| crystal | space group | theory | permittivity at 633 nm (ε1) | permittivity at 633 nm (ε2) |
|---|---|---|---|---|
| intermetallic NbPd2Pt | Pmmn | r2SCAN | 11 | 30 |